DFT results

formula & case & method & remark & result \\
\hline
bare InP(110) & surface In atom (bonded to 3 P, and to O of the adsorbate; 0.4 Å below the adsorbate-free surface's top heavy atom) beside intact adsorbed hexafluoroacetylacetone (enol), coverage 0.68 per nm² & r2SCAN ΔSCF on r2SCAN+rVV10 geometries & its lab check passed, but had no case like this & In 3d5/2 chemical shift referenced to the substrate's own In 3d5/2 line -0.20 eV; initial-state In 3d5/2 chemical shift referenced to the substrate signal -0.47 eV; final-state contribution to the In 3d5/2 core-level shift relative to the substrate peak 0.27 eV \\
clean a-Al2O3 slab & In atom (bonded to 2 C, and to O of the surface) of intact adsorbed InMe3, surface coverage 0.90 nm⁻² & HSE06 ΔSCF on r2SCAN+rVV10 geometries & not checked against measurements; one small patch, and a learned potential made the glass; partly dissociated, with a bond stretched by over 18%; at best metastable, as a reacted form is lower & In 3d5/2 CLS w.r.t. In bound to 3 C in gaseous Me3In 0.47 eV \\
bare (100)-oriented germanium surface with asymmetric dimers in a primitive (2×2) pattern & In atom (in C2H6In; bonded to 2 C, and to 2 Ge of the surface) of the adsorbed product of the step InMe3 → InMe2* + Me*, surface coverage 0.78 nm⁻² & PBEsol ΔSCF on r2SCAN+rVV10 geometries & not checked against measurements; the product may have lower forms & In 3d5/2 CLS w.r.t. In bound to 3 C in gaseous Me3In -1.95 eV \\
hydroxylated monoclinic HfO2(-111), with 2.3 terminal OH and 2.3 bridging OH per nm² & In atom (bonded to 3 Cl, and to 2 O of the surface) of intact adsorbed InCl3, coverage 0.76 per nm² & HSE06 ΔSCF on r2SCAN+rVV10 geometries & not checked against measurements & ΔE_B(In 3d5/2) relative to In bound to 3 Cl in InCl3(g) -2.94 eV \\
α-quartz SiO2(0001) with 9.7 geminal silanols per nm² & In atom (bonded to 3 Cl, and to O of the surface) of intact adsorbed InCl3, coverage 0.70 per nm² & HSE06 ΔSCF on r2SCAN+rVV10 geometries & not checked against measurements & ΔE_B(In 3d5/2) relative to In bound to 3 Cl in InCl3(g) -1.63 eV \\